W(110) (clean surface), reaction [C8H17S]* + MoCl5 → Cl* + [C8H17S]MoCl4 at a full inhibitor layer of 1-octanethiol (bound by OctSH → C8H17S* + ½ H2; 6.1 per nm²), 1.48 nm² supercell by r2SCAN+rVV10 (remark: not checked against measurements; a higher saddle may lie on the way; the top may be a constrained point on the way into the layer) → apparent barrier (transition state vs. separated reactants) 1.47 eV